Calculated properties

Task: estimate the r2SCAN result for YBiSc2B4O12 in R-3, #148.
Answer: B0 156 GPa

Q: What does r2SCAN give for MoTa12O33 in C2, #5?
A: The D_calc is 7.31 g cm⁻³, the decomposition energy (negative if stable) is -13 meV per atom and the E_coh is 7.25 eV/atom.